amorphous oxide of In and Zn in the atomic ratio 1:5, In atom (bonded to 6 O; 3.93 Å from the defect) at interstitial H (charge -1; as a hydroxyl; nearest metals Zn at 2.5 Å, Zn at 2.5 Å, Zn at 2.5 Å, Zn at 2.6 Å and Zn at 3.1 Å) by LAK on r2SCAN geometries (remark: such values missed their lab check, which had only other elements; a learned potential made the glass; it may ionize in a larger cell; metals trap two of the electrons, and in HSE06 such forms are almost never as stable as charge +1) -> quadrupole coupling C_Q of ¹¹⁵In 162 MHz
the gas-phase ion-pair formation e⁻ + BCl2(NiPr2) → BCl(NiPr2)⁺ + Cl⁻ + e⁻ by ωB97M-V//ωB97X-D3(BJ) (remark: not checked against measurements) -> thermochemical threshold energy at 0 K 7.33 eV
the reaction CH3CH2CH2* → CH3CHCH2* + H* on Al/Cu-terminated θ-CuAl2(101) by harmonic transition-state theory on optB88-vdW//rev-vdW-DF2 (remark: the same calculation in rev-vdW-DF2 missed its lab check on barriers) -> log10 of the forward rate constant in s⁻¹ (200 °C) 0.6, log10 of the forward rate constant in s⁻¹ (300 °C) 2.7, log10 of the forward rate constant in s⁻¹ (400 °C) 4.2, log10 of the backward rate constant in s⁻¹ (300 °C, per site at unit coverages) 8.0
hexagonal La₂O₃, Y(La)–Hᵢ complex, charge state -1 by DFT-r2SCAN -> Bader charge of O (one atom 0.2 Å from the defect's centre) -1.38 e, Bader charge of La (one atom 2.2 Å from the defect's centre) 2.07 e, Bader charge of La (one atom 2.3 Å from the defect's centre) 2.06 e, Bader charge of La (one atom 2.4 Å from the defect's centre) 2.07 e, Bader charge of O (one atom 2.7 Å from the defect's centre) -1.38 e, Bader charge of O (mean over 2 atoms 2.9 Å from the defect's centre) -1.36 e
H interstitial near where Al₂O₃ meets the (0001) face of Al₀.₂₅Ga₀.₇₅N, 5.1 Å into amorphous Al₂O₃ from interface 1, Ga face (0001) of Al₀.₂₅Ga₀.₇₅N against Al₂O₃, bonded to 1 O at charge +1 and to 2 Al at charge -1 by DFT-HSE06 (remark: one site in one model; shallow levels aren't counted; its depth differs with its charge) -> stable charge with the Fermi level at the VBM of Al0.25Ga0.75N 1 e, stable charge with the Fermi level at the CBM of Al0.25Ga0.75N -1 e
a-InGaZnO (In:Ga:Zn = 1:2:1), O atom (bonded to 2 Ga and 1 Zn; 3.02 Å from the defect) at interstitial H (charge -1; as H on metal; nearest metals In at 1.7 Å, Ga at 1.8 Å, Ga at 2.5 Å, Zn at 3.1 Å and Ga at 3.4 Å) by DFT-r2SCAN (remark: not checked against measurements; a learned potential made the glass; usually not the lowest form at this charge; includes a lasting rearrangement of the glass; without the cell's charged background, about 0.2 eV higher per unit of positive charge; with the core hole its sign may differ) -> initial-state O 1s binding-energy shift (relative to its element's mean in the defect-free film) 0.25 eV, initial-state O 1s binding-energy shift (relative to the same atom without the defect) 0.33 eV
amorphous In-Ga oxide (In:Ga = 3:1), In atom (bonded to 5 O and 1 H; to 5 O without the defect; 2.18 Å from the defect) at an O vacancy with one H 2.3 Å away (charge -1; as H on metal; the missing O was bonded to 3 In; the metals nearest to the vacant site are In at 1.3 Å, In at 2.0 Å, In at 2.5 Å, In at 3.7 Å and In at 3.8 Å) by DFT-r2SCAN (remark: such values missed their lab check, which had only other elements; a learned potential made the glass; the structure isn't a minimum in HSE06; it may ionize in a larger cell; metals trap two of the electrons, and in HSE06 such forms are almost never as stable as charge +1) -> quadrupole coupling C_Q of ¹¹⁵In 164 MHz, field-gradient asymmetry η 0.28
aminated monoclinic HfO2(001), with 3.8 bridging NH2 and 3.8 bridging OH per nm², F atom (in F2N; bonded to N; F-N 1.44 Å) of reacted NF3 (split into F2N (on N) and F (on Hf)), coverage 0.95 per nm² by PBEsol ΔSCF on r2SCAN+rVV10 geometries (remark: not checked against measurements; the surface is metastable, as it has a lower form; other products may be lower; less sure, as electrons probably drifted into a level that the hole pulls down) -> core-level F 1s binding-energy shift (relative to F bonded to N in gaseous NF3) -3.61 eV
atomic hydrogen adsorbed on molybdenum (321) with C₆H₆ preadsorbed at 1.8 per nm², 1.67 nm² of surface per periodic cell by r2SCAN+rVV10//rev-vdW-DF2 (remark: the same calculation in rev-vdW-DF2 missed its lab check on clean surfaces; the clean surface's cell may differ in width) -> change in adsorption energy from the clean surface (positive if weaker) 0.07 eV
amorphous InGaZnO4, O atom (bonded to 2 In and 1 Ga; 2.97 Å from the defect) at an O vacancy holding one H (charge -1; as H on metal; the missing O was bonded to 1 In and 2 Ga; nearest metals Ga at 1.7 Å, Ga at 1.8 Å, In at 2.4 Å, Zn at 2.8 Å and Zn at 3.2 Å) by HSE06 on r2SCAN geometries (remark: such values missed their lab check; a learned potential made the glass; metals trap two of the electrons, and in HSE06 such forms are almost never as stable as charge +1) -> quadrupole coupling C_Q of ¹⁷O 4.63 MHz
rutile GeO₂ (space group #136), platinum diffusing interstitially, path: the lowest for long-range travel along one line, charge +2 by DFT-r2SCAN (remark: not checked against measurements) -> migration barrier 1.62 eV, migration volume (positive if pressure raises the barrier) 0.4 Å³, slope of the migration barrier with tensile biaxial strain in the (001) plane -291 meV/%, slope of the migration barrier with tensile strain under uniaxial stress along [100] -77 meV/%
the gas-phase insertion MoOCl3 + SiF2 → MoO(SiClF2)Cl2 by transition-state theory with Eckart tunneling on PBE0-D3(BJ)//ωB97X-D3(BJ) (remark: the same calculation in ωB97M-V missed its lab check on rates; in ωB97M-V at 300 °C it's limited by collisions, so only an upper bound; overstated, as the saddle lies below the reactants; may be far slower at low pressure) -> log10 of the rate constant in cm³ molecule⁻¹ s⁻¹ (100 °C, high-pressure limit) -9.5, log10 of the rate constant in cm³ molecule⁻¹ s⁻¹ (200 °C, high-pressure limit) -9.5, log10 of the rate constant in cm³ molecule⁻¹ s⁻¹ (300 °C, high-pressure limit) -9.4, log10 of the rate constant in cm³ molecule⁻¹ s⁻¹ (400 °C, high-pressure limit) -9.4
amorphous oxide of In and Ga in the atomic ratio 1:5, O atom (bonded to 1 In and 2 Ga; 3.82 Å from the defect) at interstitial H (charge +1; as a hydroxyl; nearest metals Ga at 2.4 Å, Ga at 2.5 Å, Ga at 2.9 Å, In at 3.0 Å and Ga at 3.1 Å) by HSE06 on r2SCAN geometries (remark: such values missed their lab check; a learned potential made the glass; includes a lasting rearrangement of the glass) -> quadrupole coupling C_Q of ¹⁷O 5.29 MHz
reaction Ni(iPr-dad)* → Ni* + iPr-dad* on Al-terminated NiAl(100), iPr-dad: 1,4-diisopropyl-1,4-diazabutadiene by harmonic transition-state theory on optB88-vdW//rev-vdW-DF2 (remark: the same calculation in rev-vdW-DF2 missed its lab check on barriers; the saddle has no imaginary mode on a rigid slab; the barrier may be too low, as DFT didn't follow the whole path; an earlier saddle may be higher) -> log10 of the forward rate constant in s⁻¹ (200 °C) 5.7, log10 of the forward rate constant in s⁻¹ (300 °C) 6.9, log10 of the forward rate constant in s⁻¹ (400 °C) 7.7, log10 of the backward rate constant in s⁻¹ (300 °C, per site at unit coverages) 2.4
the gas-phase ligand exchange WH3Cl2 + AlH3 → WH4Cl + AlH2Cl by transition-state theory with Eckart tunneling on ωB97M-V//ωB97X-D3(BJ) (remark: not checked against measurements; in ωB97M-V at 300 °C it's limited by collisions, so only an upper bound; one step's saddle wasn't found in DFT; part of the path wasn't followed, so the barrier may be higher; overstated, as the saddle lies below the reactants; the pair may be trapped as a complex; strong spin-orbit coupling is left out) -> log10 of the reaction probability per collision (100 °C, high-pressure limit) 0.0, log10 of the reaction probability per collision (200 °C, high-pressure limit) 0.0, log10 of the reaction probability per collision (300 °C, high-pressure limit) 0.0, log10 of the reaction probability per collision (400 °C, high-pressure limit) 0.0
alpha-quartz SiO₂, B(Si)–Naᵢ complex, q = -1, S = 1/2, approximately C1 symmetry by r2SCAN on HSE06 geometries (remark: this charge is never the stable one) -> net spin on all the B atoms 0.00 electrons, net spin on all the Na atoms 0.00 electrons, net spin on all the O atoms 0.47 electrons, net spin on all the Si atoms 0.53 electrons
a single Au adatom at a B step (with a triangular microfacet) of Rh(111) by transition-state theory on r2SCAN+rVV10 with PBEsol's prefactor (remark: this method missed its lab check on barriers; the slab's magnetism may be an artefact) -> rate per path of descending the step by a hop (25 °C) 56000 s⁻¹, rate per path of descending the step by a hop (100 °C) 1.7e+06 s⁻¹, rate per path of descending the step by a hop (250 °C) 7.9e+07 s⁻¹, rate per path of descending the step by a hop (400 °C) 6.8e+08 s⁻¹
HfZrO4 (space group Pc), N on O's site next to W on Hf's site, polar orthorhombic phase, Hf and Zr in alternate (001) planes, charge +3, at a 3-fold site of O, C1 symmetry by HSE06 at r2SCAN's lattice (remark: the structure may be metastable in r2SCAN) -> bond length N-O (at the defect) 1.437 Å
the transition state of the gas-phase ligand exchange SiHCl3 + GeH4 → SiH2Cl2 + GeH3Cl, singlet path by ωB97X-D3(BJ) -> Ge-Cl distance (forming bond) 2.56 Å, Ge-Cl Mayer bond order (forming bond) 0.43
GaN(10-10), with one F on each top Ga and one H on each top N, surface Ga atom (bonded to 3 N, and to O of the adsorbate; 1.6 Å below the adsorbate-free surface's top heavy atom) beside reacted MoO2Cl2 (turned into Cl2FMoO2 (with F from the slab, on F and Ga)), coverage 1.01 per nm² by r2SCAN+rVV10 (remark: other products may be lower) -> shortest bond length Ga-N 1.93 Å, longest bond length Ga-N 1.94 Å, bond length Ga-O (to the adsorbate) 1.83 Å
O diffusion along the Σ5 (310)[001] symmetric tilt grain boundary in bcc Ta by RPBE (remark: the same calculation in r2SCAN missed its lab check) -> segregation energy from its most stable site in bulk Ta (negative if bound) -0.44 eV
N vacancy near the Si₃N₄/polar-GaN interfaces, GaN (000-1) N-face against Si₃N₄, interface 2, 6.0 Å into GaN, site bonded to 4 Ga by DFT-HSE06 (remark: one site in one model; this method missed its lab check) -> effective correlation energy U (charge +2) -0.06 eV, effective correlation energy U (charge +1) 2.55 eV, effective correlation energy U (charge 0) 0.09 eV
zinc-blende InP (space group F-43m), Re on In's site, in its lowest form at each charge by DFT-HSE06 -> relaxation volume (charge +2, Fermi level at the valence band top) -6.6 Å³, relaxation volume (charge +2, Fermi level at the conduction band bottom) 21.8 Å³, slope of the formation energy with tensile biaxial strain in the (001) plane (charge +2, Fermi level at the valence band top) 27 meV/%, slope of the formation energy with tensile strain under uniaxial stress along [110] (charge +2, Fermi level at the valence band top) 13 meV/%
Si₂CN₄ (space group #41), Al(C) center by DFT-HSE06 (remark: the carriers may be the host's own; a charge may not be stable; a further charge may be stable; not checked against measurements) -> lowest stable charge -3 e
the reaction Ti(N(CH3)2)4(g) + 3/2 SiH3Cl(g) → TiSi(s) + 1/2 SiHCl3(g) + 4 CH3NCH2(g) + 4 H2(g) by optB88-vdW//rev-vdW-DF2 (remark: this method missed its lab check, putting depositions too far uphill) -> electronic reaction energy 5.08 eV, reaction free energy with each gas at 1 bar (200 °C) 0.58 eV, reaction free energy with each gas at 1 bar (300 °C) -0.20 eV, reaction free energy with each gas at 1 bar (400 °C) -0.99 eV
reaction Ni(CH2CHCH2)(Cp)* → Ni(cyclo[CCHCHCHCH])(CH2CHCH2)* + H* on Ni-terminated δ-Ni2Si(100) (axes b < a < c) precovered with 1.9 CH2CHCH2 per nm², 1.05 nm² of surface per periodic cell by RPBE//rev-vdW-DF2 (remark: the barrier may be too high, as the path starts above the reactants' lowest state; it binds differently on the clean surface) -> energy of the transition state less that on the clean surface, both relative to the gas 1.22 eV
a-InGaZnO (In:Ga:Zn = 1:3:6), Zn atom (bonded to 4 O; 3.63 Å from the defect) at interstitial H (charge -1; as a hydroxyl; nearest metals Zn at 2.4 Å, Ga at 2.4 Å, Zn at 2.5 Å, Zn at 2.6 Å and Ga at 2.6 Å) by DFT-r2SCAN (remark: not checked against measurements; a learned potential made the glass; metals trap two of the electrons, and in HSE06 such forms are almost never as stable as charge +1; includes a lasting rearrangement of the glass; without the cell's charged background, about 0.2 eV higher per unit of positive charge; with the core hole its sign may differ) -> initial-state Zn 1s binding-energy shift (relative to its element's mean in the defect-free film) 0.02 eV, initial-state Zn 1s binding-energy shift (relative to the same atom without the defect) -0.06 eV
c-In₂O₃, Os(In) center, charge +2, spin 3/2, on the In site with 6 O at a mean 2.18 Å, about S6 symmetry, nucleus: O with 4 In at 2.11 to 2.25 Å, 4.01 Å from the atom with the most spin, mean of 6 alike by r2SCAN on HSE06 geometries -> quadrupole coupling eQVzz/h of ¹⁷O 1.68 MHz, net spin on the atom (in its Voronoi cell) 0.003 electrons
gas-phase reaction Hf(CH3)2Cp2 + SiH(NH2)3 → HfH(CH3)2Cp + Si(NH2)3(cyclo[CHCHCHCHCH]), second reactant: a molecular model of a hydride on nitride; surface modeled: silicon nitride by r2SCAN-D4//ωB97X-D3(BJ) (remark: not checked against measurements; the saddle lies below the separated products; another of the model's groups binds in the highest saddle, which may lie too low) -> activation enthalpy at 298 K (from separated reactants, singlet path) 134.1 kJ/mol
HNMe2 adsorbed on a free monolayer of MoSe2, undissociated, 0.66 molecules/nm² by r2SCAN+rVV10 -> deformation energy of the surface 0.00 eV, deformation energy of the adsorbate 0.00 eV, interaction energy of the deformed adsorbate and surface -0.38 eV, nonlocal dispersion term of the adsorption energy -0.23 eV
the gas-phase dissociative electron attachment e⁻ + MoF5(hmds) → MoF5⁻ + hmds, hmds: bis(trimethylsilyl)amido by ωB97M-V//ωB97X-D3(BJ) (remark: not checked against measurements) -> thermochemical threshold energy at 0 K -1.03 eV
the first transition state in the aqueous cleavage of the Si-O bond of Si(OH)2-O in the ring Si(OH)2O(SiH2O)4 (a cluster model of SiO2) by F⁻ with NH4⁺, 3 further explicit waters, etchant at 1 mol/L, its parts already together, associative path; at this point: Si-F forms by ωB97M-V/SMD//B3LYP-D4 -> Si-O Wiberg bond order (bond to the leaving group) 0.62, intrinsic atomic orbital charge on the central Si 1.90 e, intrinsic atomic orbital charge on the leaving O -1.03 e, Si-F Wiberg bond order (forming bond) 0.21